crystal & space group & method & magnitude of the Pt spin magnetic moment with spin-orbit coupling [Bohr magnetons] & total spin mag. moment incl. SO coupling [μB per formula unit] \\
\hline
Ni4PtGa & Imma & DFT (r2SCAN) & 0.32 & 2.22 \\